formula & case & method & remark & ligand-uptake reaction energy [eV] \\
\hline
α-AlF$_{3}$(01$\bar{1}$2) at its sixfold-coordinated site & reaction Al(dmae)2* + F* + Hdmae(g) → Al(dmae)3* + HF(g) (dmae = 2-dimethylaminoethoxide) at a top Al atom (originally bonded to 6 F), cell area 1.92 nm² & r²SCAN+rVV10 & not checked against measurements; a state may be metastable; crowded by its periodic images & 0.24 \\